First-principles data

Within DFT-r2SCAN, Cs2RbAsBr6 (Fm-3m) ((001) plane strained biaxially by +1.5%, remaining dimensions unchanged) is found to have a hole mass (harmonic mean over directions) of 1.270 m_e, an energy relative to the unstrained cell of 1.988 meV/atom and a mean in-plane stress, positive in tension of 0.566 GPa. CsBrF (I4/mmm) ((001) plane strained biaxially by +0.75%) was studied in HSE06@PBE, where its computed band gap equals 3.87 eV. rock-salt tin antimonide (Fm-3m) was studied in DFT-r2SCAN, where its density of states within about 0.2 eV of the Fermi level equals 0.376 states/eV per atom and its mean Fermi velocity equals 14.67 10⁵ m/s. CaMn3Te4 (P-3m1) was studied in PET-OMat-S (machine-learned potential) (remark: not the ground state), where its elastic constant C44 equals 22.24 GPa. KLaSn2O6 (P4/mmm) was studied in DFT-PBEsol, where its formation energy equals -2.24 eV/atom. WSnS4 (P-6m2) was studied in rev-vdW-DF2, where its lattice constant a equals 3.379 Å, its lattice constant c equals 12.17 Å, its density equals 5.945 g/cm³ and its mean distance to the nearest neighbour equals 2.511 Å. Within MACE-MPA-0 (machine-learned potential), Hf3SnO8 (Amm2) is found to have a volume of 11.4 Å³/atom. Within SevenNet-l3i5+D3(BJ) (machine-learned potential), Cd3Mg4S4Se3 (R3m) is found to have a volume of 25.0 Å³/atom.